| compound | case | theory | remark | result |
|---|---|---|---|---|
| SiH3SiH2* on Si-terminated tetragonal WSi2(112) with Br* preadsorbed at 6.4 nm⁻² | simulation cell of 1.24 nm² in the surface plane | rev-vdW-DF2 | the surface itself rearranges; an adsorbed state may be short-lived; the layer has a lower arrangement that the search missed | Bader charge on the adsorbate (net) -0.23 e; adsorption-induced work function change -0.17 eV; ω_max of the adsorbate (harmonic) 2177 1/cm |
| CH3C(N)NC on Al/Ru-terminated RuAl(110) | - | rev-vdW-DF2 | - | Bader charge on the adsorbate (net) -1.51 e; adsorbate-induced work function change, one adsorbate per 1.01 nm² -0.21 eV; ω_max of the adsorbate (harmonic) 3058 1/cm |